Computed values

Hg3(BO3)(PO4) (space group Pna21) by r2SCAN meta-GGA -> volume 13.6 Å³ per atom